Calculated properties

| Compound | System | Functional | Remark | log10 of the site-normalized forward rate constant in s⁻¹ at unit coverages, 200 °C | log10 of the site-normalized forward rate constant in s⁻¹ at unit coverages, 300 °C | log10 of the site-normalized forward rate constant in s⁻¹ at unit coverages, 400 °C | log10 of the reverse rate coefficient in s⁻¹ per surface site at 300 °C, for unit coverages of the reacting species |
|---|---|---|---|---|---|---|---|
| Langmuir–Hinshelwood step MoO2I2* + BH2* → MoO2I* + BH2I* on Mo(321) | - | harmonic transition-state theory on rev-vdW-DF2 | this method missed its lab check on barriers; only an estimate, as no saddle converged | -5.0 | -2.0 | 0.0 | 8.6 |
| reaction Ru(Me-amd)* + O* → Ru* + CH3NC(CH3)(O)NCH3* on Ru(10-15) | Me-amd: N,N'-dimethylacetamidinate | harmonic transition-state theory on optB88-vdW//rev-vdW-DF2 | the same calculation in rev-vdW-DF2 missed its lab check on barriers; the saddle has no imaginary mode on a rigid slab; the saddle is only one stage's, and another may be higher; the barrier may be too low, as DFT didn't follow the whole path; DFT didn't follow the whole path | -14.6 | -10.0 | -6.8 | 3.3 |